DFT results

- Cs-Rb-Tl-Bi compound CsRbTlBi (Imm2), (010) facet, slab thickness = 12.5 Å: HISS electron affinity (EA) 1.62 eV
- TlCuS (thallium copper sulfide) (P4/nmm), atomically thin sheet, layer count 2: LDA cleaving energy 0.33 J/m²